DFT results

With HSE06-D3(BJ)//r2SCAN+rVV10, we obtain for the reaction O-In(acac)2* + H2O → O-In(OH)(acac)* + Hacac (co-reactant's ligand exchange; following O-H* + In(acac)3 → O-In(acac)2* + Hacac; the grafted In is bonded to one O and two OH of the surface) on hydroxylated β-Ga2O3(010), with 5.8 terminal OH and 5.8 bridging OH per nm² (1.37 nm² cell) (remark: not checked against measurements; the reference surface relaxed to a lower form) an adsorption energy prior to reaction, negative for binding of -0.87 eV, a reaction energy from separated reactants to separated products of 0.65 eV, an E(separated products, best site found) − E(separated reactants) of 0.14 eV, a reaction energy excluding product desorption (separated reactants to adsorbed products) of 0.54 eV and an E_des of the gaseous product of 0.10 eV.
Calculations on the ligand transfer F* + Al(CH3)3 → CH3* + AlF(CH3)2, which hands CH3 to a top Al atom (originally bonded to 3 O and 3 F; already with 2 CH3 in place of as many F) on fluorinated α-Al₂O₃(0001), θ(F) = 15.3 nm⁻² (1.37 nm² supercell) with HSE06-D3(BJ)//r2SCAN+rVV10 (remark: not checked against measurements; a surface atom is also pulled from its site; other bonds change too) yield a reaction energy from the separated reactants to the separated products of 1.61 eV, an E(adsorbed products) − E(separated reactants) of 0.46 eV and a desorption energy (E_des) of the gas-phase product of 1.15 eV.